[r²SCAN] Rb2K3NaF6 (space group C2, No. 5): average distance from Na to its 5 nearest neighbors = 2.318 Å, average distance from K to its 5 nearest neighbors = 2.540 Å